Calculated properties

* AuCu₂Pd₂ (#12): r²SCAN calculated band-gap energy (incl. SOC) 0.00 eV
* Os₂ThGe₂ (#139): r²SCAN calculated band-gap energy (incl. SOC) 0.00 eV
* AuYbAs (#194): HSE06 calculated band-gap energy (incl. SOC) 0.00 eV
* La5Pb3P (P63/mcm): HSE06 calculated band-gap energy (incl. SOC) 0.00 eV
* BiZnSr₂N (#123): r²SCAN calculated band-gap energy (incl. SOC) 0.00 eV
* LuTe₃ (#63): HSE06 calculated band-gap energy (incl. SOC) 0.00 eV
* NpC (#166): r²SCAN calculated band-gap energy (incl. SOC) 0.00 eV
* AgSe6I2 (P-1): r²SCAN+rVV10 calculated band-gap energy (incl. SOC) 0.00 eV
* SnRhRuY (#216): HSE06 calculated band-gap energy (incl. SOC) 0.00 eV
* Cu3Au2Ga (Cmmm): r²SCAN calculated band-gap energy (incl. SOC) 0.00 eV
* SnIn₃Mg₃ (#176): r²SCAN calculated band-gap energy (incl. SOC) 0.00 eV
* IrInO₄ (#13): r²SCAN calculated band-gap energy (incl. SOC) 0.00 eV
* PtZr₅Sb₃ (#193): r²SCAN calculated band-gap energy (incl. SOC) 0.00 eV
* Au₅TiMg₄ (#47): r²SCAN calculated band-gap energy (incl. SOC) 0.00 eV
* IrTi (#63): r²SCAN calculated band-gap energy (incl. SOC) 0.00 eV [experiment: IrTi (phase not stated): band gap 0 eV (a metal, no gap)]
* AuPt₂Sr₃ (#65): r²SCAN calculated band-gap energy (incl. SOC) 0.00 eV
* Ir₂Co (#71): r²SCAN calculated band-gap energy (incl. SOC) 0.00 eV
* Al₂Ir₃Mn (#164): r²SCAN calculated band-gap energy (incl. SOC) 0.00 eV
* SnY₄Te₂S (#74): HSE06 calculated band-gap energy (incl. SOC) 0.00 eV
* ReTa₂SeS₅ (#8): r²SCAN+rVV10 calculated band-gap energy (incl. SOC) 0.00 eV
* Sn₂In₂S₃ (#15): HSE06 calculated band-gap energy (incl. SOC) 0.00 eV
* Sn₄Bi₂Se₇ (#12): HSE06 calculated band-gap energy (incl. SOC) 0.00 eV
* Al₂Au₂Y (#139): r²SCAN calculated band-gap energy (incl. SOC) 0.00 eV
* OsMn₂BiO₈ (#65): r²SCAN+U calculated band-gap energy (incl. SOC) 0.00 eV
* TlCs₂I₄ (#139): r²SCAN+rVV10 calculated band-gap energy (incl. SOC) 0.00 eV
* SrBiB₂O₆ (#15): HSE06 calculated band-gap energy (incl. SOC) 0.00 eV
* Al₄Pt₃PdCa₂ (#115): r²SCAN calculated band-gap energy (incl. SOC) 0.00 eV
* ScY₂Te₄ (#12): r²SCAN+rVV10 calculated band-gap energy (incl. SOC) 0.00 eV
* UScLi₂S₄ (#10): r²SCAN calculated band-gap energy (incl. SOC) 0.00 eV
* Ti2W4Al3C3 (C2/c): r²SCAN calculated band-gap energy (incl. SOC) 0.00 eV
* Y6SnGe2Te3 (C2/m): HSE06 calculated band-gap energy (incl. SOC) 0.00 eV
* Cu₃BiO₆ (#65): r²SCAN calculated band-gap energy (incl. SOC) 0.00 eV